DFT results

[PET-OMat-S (machine-learned potential)] Co in Fm-3m, started as Fmmm: energy relative to the body-centred cubic (bcc) structure = -84.61 meV/atom
[GFN1-xTB (tight binding)] columbium (Nb) in Fm-3m: energy relative to the body-centred cubic (bcc) structure = 158.3 meV/atom